PET-MAD-S 1.6 (machine-learned potential) run on ordered Cs0.5Rb0.5I4 (Pc), (001)-plane biaxial strain: +1% finished: E_strain = 0.413 meV atom⁻¹, average in-plane stress (tensile positive) = 0.135 GPa
r²SCAN run on In3GaSe3S, sheet, -1.5% biaxial strain in its plane finished: E_strain = 3.973 meV atom⁻¹, mean normal membrane stress (tension positive) = -1.314 N/m
GGA-PBEsol run on Fe2PtRu (P4/mmm), +1.6% strain along the [110] axis, no transverse cell relaxation (remark: doubtful) finished: E_strain = 3.720 meV atom⁻¹
PET-MAD-S 1.6+D3(BJ) (machine-learned potential) run on AsGa5InP5 (P3m1), +2% strain along the [0001] axis, no transverse cell relaxation finished: E_strain = 4.061 meV atom⁻¹, stress along the uniaxial loading direction (positive for tension) = 3.022 GPa
r2SCAN+D3(BJ) run on ZrGeTe4 (Cmc21), -3.6% uniaxial strain along [001], other dimensions held finished: E_strain = 10.02 meV atom⁻¹, stress along the uniaxial loading direction (positive for tension) = -3.073 GPa
r²SCAN run on Zn2SiGeP4 (Pc), +3.6% biaxial strain in the (010) plane finished: E_strain = 28.94 meV atom⁻¹, average in-plane stress (tensile positive) = 6.264 GPa
MACE-MPA-0+D3(BJ) (machine-learned potential) run on mercury monobromide (HgBr) (I4/mmm), +0.8% strain applied along the [100] axis finished: E_strain = 0.045 meV atom⁻¹, stress along the uniaxial loading direction (positive for tension) = 0.058 GPa
PET-OMAD-S (machine-learned potential) run on Zn5Se4Te (I-4m2), +4.5% shear strain between [110] and [001] finished: E_strain = 5.470 meV atom⁻¹, shear stress component = 1.652 GPa